The reaction O-H* + TiCl4 → O-TiCl3* + HCl at a full inhibitor layer of bis(dimethylamino)dimethylsilane (bound by SiMe2(NMe2)2 + H* → SiC4H12N* + C2H7N; 2.1 per nm²), less one molecule per cell, on OH-terminated amorphous SiO2 (4.1 OH nm⁻²) (1.45 nm² supercell, gas pressure 10 Pa) was studied in transition-state theory on r2SCAN+rVV10 (remark: not checked against measurements; a higher saddle may lie on the way; an unconfirmed saddle; one patch of a glass that a learned potential made; the reference layer relaxed to a lower form; the slab has a lower form; with estimated vibrations), where its Arrhenius E_a of the reaction from the adsorbed state at 250 °C equals 0.52 eV, its log10(ν / s⁻¹) of the reaction out of the adsorbed state at 250 °C equals 13.1, its lg(k/s⁻¹) for the reaction starting from the adsorbed state, 250 °C equals 8.1, its log10 k_r (reverse reaction, k_r in s⁻¹) at 250 °C equals 11.5 and its log10 of the reaction probability per surface collision at 250 °C equals -3.5.